GGA-PBEsol predicts that La2Ru4SiGe3N2 (Amm2) (remark: doubtful: the cell and its end members may not have kept one structure) has an alloy formation enthalpy from the I4/mmm parent compounds LaRu2Si2N and LaRu2Ge2N of 1.056 meV/atom.